- monoclinic NaS2Sb (001) surface, NaS2Sb termination above NaS2Sb, from the bulk band edges: HSE ionisation energy 4.99 eV
- trigonal NaTb(SO4)2·H2O (11-20) surface (P3121), 3 O termination above O2H2, from the bulk band edges: r²SCAN (remark: 4f levels left out) ionisation energy 8.23 eV
- tetragonal ordered Hg0.5Zn0.5Te (102) surface (I-42d), Te termination above Hg2Zn2Te2, from the bulk band edges: HSE ionisation energy 5.44 eV
- orthorhombic ordered In0.5Al0.5N (100) surface (Pna21), InN termination above Al, from the bulk band edges: r²SCAN ionisation energy 5.84 eV
- orthorhombic F6Sr2Zn (112) surface (Cmce), F (out of SrF2) termination above F and Sr, from the bulk band edges: r²SCAN ionisation energy 7.18 eV
- trigonal Te (11-20) surface, 2 Te termination above Te, from the bulk band edges: HSE ionisation energy 4.81 eV [experiment: Te (P3121): ionisation energy = 4.9 eV (photoemission threshold)]
- monoclinic CoCu2O5Si (11-1) surface (C2/m), a half-occupied layer of Cu termination above Cu and O, from the bulk band edges: HSE ionisation energy 7.03 eV
- mcbirneyite (Cu3O8V2), (001)-oriented surface, O termination above O and Cu, from the bulk band edges: r²SCAN ionisation energy 6.74 eV